{"formula": "HgCd2S3", "sg": "Cc", "xc": "a thermal average over PBEsol's bands (fitted to HSE06's, with spin-orbit coupling)", "valence-band conductivity effective mass based on HSE06 bands [m_0]": 0.761}